{"compound": "4H-SiC(0001) surface whose top silicon atoms each carry one chemisorbed OH", "system": "F atom (in CHF2; bonded to C; one of 2 alike) of reacted CF2 (turned into CHF2 (with H from the slab, on O)), adsorbed at a surface density of 1.02 × 10¹⁴ per cm²", "method": "PBEsol ΔSCF on r2SCAN+rVV10 geometries", "remark": "not checked against measurements; an idealized termination; other products may be lower", "F 1s core-electron binding energy shift (ΔCEBE) relative to F bound to C in an isolated CF2 molecule [eV]": -3.70}